DFT results

[r²SCAN] a-In–Ga–Zn–O with cation ratio In:Ga:Zn = 2:1:1, O atom (bonded to 1 In, 2 Ga and 1 Zn; 3.82 Å from the defect) at an O vacancy holding one H (charge -1; as H on metal; the missing O was bonded to 1 In and 2 Ga; nearest metals Ga at 1.9 Å, Ga at 2.0 Å, In at 2.3 Å, In at 3.0 Å and Zn at 3.5 Å) (remark: not checked against measurements; a learned potential made the glass; it may ionize in a larger cell; metals trap two of the electrons, and in HSE06 such forms are almost never as stable as charge +1; without the cell's charged background, about 0.2 eV higher per unit of positive charge; with the core hole its sign may differ): initial-state chemical shift of the O 1s binding energy from its mean in the defect-free film = 0.40 eV, initial-state O 1s core-level shift (CLS) from the same atom's binding energy in the pristine structure = 0.34 eV
[r²SCAN] Ga-Zn-O in the amorphous phase (Ga:Zn at. ratio 2:1), O atom (bonded to 2 Ga and 1 Zn; 3.36 Å from the defect) at interstitial H (charge -1; as H on metal; nearest metals Ga at 1.7 Å, Ga at 1.8 Å, Zn at 2.7 Å, Zn at 3.0 Å and Ga at 3.1 Å) (remark: not checked against measurements; a learned potential made the glass; usually not the lowest form at this charge; without the cell's charged background, about 0.2 eV higher per unit of positive charge; with the core hole its sign may differ): initial-state chemical shift of the O 1s binding energy from its mean in the defect-free film = -0.32 eV, initial-state O 1s core-level shift (CLS) from the same atom's binding energy in the pristine structure = -0.06 eV